Within LDA, 211 MAX phase Ti2AlC (remark: without LO-TO splitting) is found to have a highest optical phonon frequency at Γ of 680 cm^-1.
CsCl-type HfCo was studied in GGA-PBEsol (remark: without LO-TO splitting), where its highest optical phonon frequency at Γ equals 176 cm^-1.